At the TPSS level, Ga substituting for Al (next to 6 Al, 3 Hf and 3 Nb) in HfNb3Al2C2 (space group P3m1) (12.5% Ga) shows an electronic density of states near the Fermi level (within about 0.4 eV) of 0.346 states/eV per atom.

According to DFT-LDA, the V_C× defect in GeSi₄C (space group #44) (simulation box of 30 atoms) has an electronic density of states near the Fermi level (within about 0.4 eV) of 0.181 states/eV per atom.

At the LAK level, the V_Ge× defect (site 4 of 5) in ordered Sn₀.₁₂₅Ge₀.₆₂₅Si₀.₂₅ (space group #156) (simulation box of 32 atoms) shows an electronic density of states near the Fermi level (within about 0.4 eV) of 0.184 states/eV per atom.

According to DFT (PBE), the Sb_Ta defect (site 4 of 4) in Ta₂NbN₃ (space group #143) (25% Sb doping) has an electronic density of states near the Fermi level (within about 0.4 eV) of 0.297 states/eV per atom.

According to DFT (PBEsol), the Mo_W× defect (next to 4 Mo and 4 W) in ordered W₀.₃₇₅Mo₀.₆₂₅ (space group #12) (simulation box of 32 atoms) has an electronic density of states near the Fermi level (within about 0.4 eV) of 0.588 states/eV per atom.

According to r2SCAN meta-GGA, Sn₃Si₄ (space group #8) has an electronic density of states near the Fermi level (within about 0.4 eV) of 0.131 states/eV per atom.

At the r2SCAN+D3(BJ) level, ordered Hf₀.₇₅Zr₀.₂₅Te₁.₂₅Se₀.₇₅ (space group #8) shows an electronic density of states near the Fermi level (within about 0.4 eV) of 0.140 states/eV per atom.

At the optB88-vdW level, the Ca_Sc defect (next to 1 Cu, 3 Ir and 4 Zn) in Sc₄IrCuZn₂ (space group #166) (1 out of 16) (remark: doubtful: the average over energy may be far from the value at the Fermi level itself, and can even change the other way) shows an electronic density of states near the Fermi level (within about 0.4 eV) of 0.665 states/eV per atom.